DFT results

## BaAg₂GaS₄ (barium silver gallium sulfide) [I222, #23]
r2SCAN results
mean interband ε2 from 800 to 2500 nm: 5.5

## Y-Co-In compound Y₃Co₂In [P4/mmm, #123]
r2SCAN results
mean interband ε2 from 800 to 2500 nm: 18

## ScPt7Si2 [I4/mmm]
r2SCAN results
mean interband ε2 from 800 to 2500 nm: 33

## Gd₂Sc₂Ge₂O [I4/mmm, #139]
r2SCAN results
mean interband ε2 from 800 to 2500 nm: 19

## NdRu₂P₂ (neodymium ruthenium phosphide) [I4/mmm, #139]
r2SCAN results
mean interband ε2 from 800 to 2500 nm: 17

## Ti₈CO₄ [P-4m2, #115]
r2SCAN results
mean interband ε2 from 800 to 2500 nm: 49

## Ag-Au-Ga compound AgAu₆Ga [P4/mmm, #123]
r2SCAN results
mean interband ε2 from 800 to 2500 nm: 26

## Au (gold) [R-3m, #166]
r2SCAN results
mean interband ε2 from 800 to 2500 nm: 0.00

## Hf₃TiC₂As₂ [P3m1, #156]
r2SCAN results
mean interband ε2 from 800 to 2500 nm: 11

## Ta-Ru-Rh compound Ta₅RuRh₄ [P4/mmm, #123]
r2SCAN results
mean interband ε2 from 800 to 2500 nm: 26

## YScZn2 [P4/mmm]
r2SCAN results
mean interband ε2 from 800 to 2500 nm: 18

## Nb-Ru-Al compound Nb₄Ru₅Al [P4/mmm, #123]
r2SCAN results
mean interband ε2 from 800 to 2500 nm: 40

## Ca2Co5B4 [Fmmm]
r2SCAN results
mean interband ε2 from 800 to 2500 nm: 29

## Ti₄InC₂Se [P-6m2, #187]
r2SCAN results
mean interband ε2 from 800 to 2500 nm: 36

## Cu-Ag compound Cu₅Ag [Pmmm, #47]
r2SCAN results
mean interband ε2 from 800 to 2500 nm: 5.5

## ScRh2Sn [P4/mmm]
r2SCAN results
mean interband ε2 from 800 to 2500 nm: 20